DFT results

tetragonal In4Ir3Rh (I4/mmm), neutral N in an interstitial position, 32-atom supercell by HSEsol → density of states within about 0.4 eV of the Fermi level 0.388 states/eV per atom
monoclinic Mo5Nb6Pt (C2/m) by DFT (PBEsol) → density of states within about 0.4 eV of the Fermi level 0.601 states/eV per atom
H6CoN2Cl2 (Imma) by PBEsol+SOC → largest spin moment on one atom 0.877 μB, largest orbital moment on one atom, in size 0.110 μB
orthorhombic As3Cs2 (Fmmm), substitutional Si on the As site (site 2 of 2), substituted fraction x = 1/18 by DFT (PBEsol) → substitution energy 0.87 eV
monoclinic Co3IrTe8 (C2/m) by r²SCAN+rVV10 → mean spacing of the layers 5.507 Å
monoclinic Cu6Ni(001) slab (C2/m), 15.0 Å slab by MEAM (force field) → surface energy 1.44 J/m²
tetragonal MgO4Sn3 (I4mm), 2D sheet, layer count 1 by DFT-LDA (remark: doubtful: differences from other cells or methods may come from unequal k-meshes, smearings or other settings) → mean electron effective mass 0.41 electron masses
PdF3 (P321) by DFT (PBEsol) → density of states within about 0.4 eV of the Fermi level 0.441 states/eV per atom